First-principles data

When the InGaZnO4(11-20)/Li3As(0001) interface is calculated with r2SCAN+rVV10, the work of interfacial separation is 1.57 J m⁻², the d_min (film–substrate) is 1.76 angstrom and the interface dipole barrier is 1.45 eV.
We ran r2SCAN+rVV10 on the Pt(111)/Ba2TiSi2O8(100) interface (remark: this method failed a lab check: work of separation) and found that its work of interfacial separation is 0.87 J m⁻².
We ran r2SCAN+rVV10 on the Ca(100)/SnO(001) interface (remark: this method failed a lab check: work of separation) and found that its work of interfacial separation is 0.56 J m⁻².
We ran r2SCAN+rVV10 on the SnO(001)/CuPN2(101) interface and found that its work of interfacial separation is 0.92 J m⁻², its d_min (film–substrate) is 2.21 angstrom and its interface dipole barrier is -0.42 eV.